Pt6Ni5P [#71] by MACE-MPA-0 (machine-learned potential) → wavenumber of the lowest-lying optical phonon at the Brillouin zone centre (negative if imaginary) 56.14 cm-1
Ga3BN3P [#156], neutral vacant Ga site (Va_Ga) (site 1 of 3), 32-atom cell by AM05 (remark: doubtful: the moment doesn't fit the electron count, so bands are partly filled on this k-mesh) → net magnetic moment of the simulation cell (spin only) 2 Bohr magnetons, largest atomic spin magnetic moment 0.602 Bohr magnetons